{"compound": "Zr6Ta3Ir2Rh", "space_group": "Cmmm", "method": "SG4", "cell volume per atom [A^3/atom]": 18.5}
{"compound": "GaAl3N4", "space_group": "P-43m", "system": "+1.5% biaxial strain in the (001) plane", "method": "LAK", "cell volume per atom [A^3/atom]": 11.0}
{"compound": "Sc4In2O", "space_group": "I4/mmm", "method": "r2SCAN+rVV10", "cell volume per atom [A^3/atom]": 20.3}
{"compound": "MnPd2In", "space_group": "Fm-3m", "system": "-1.5% biaxial strain in the (001) plane", "method": "LDA", "cell volume per atom [A^3/atom]": 15.2}
{"compound": "HfTi3Si2C6", "space_group": "P3m1", "system": "-1.5% biaxial strain in the (0001) plane", "method": "LDA", "cell volume per atom [A^3/atom]": 12.0}
{"compound": "Al2B3N5", "space_group": "Imm2", "system": "+2% biaxial strain in the (001) plane", "method": "PBEsol", "cell volume per atom [A^3/atom]": 7.8}
{"compound": "CdH4O2Br2", "space_group": "C2/m", "method": "PBEsol", "cell volume per atom [A^3/atom]": 17.2}
{"compound": "Sc6Sn2C", "space_group": "Fm-3m", "method": "LDA", "cell volume per atom [A^3/atom]": 19.2}